Simulation summary

With r2SCAN+rVV10, we obtain for Cd1 Cl1 Sb1 Se2 (No. 62) an incompressibility of 39 GPa.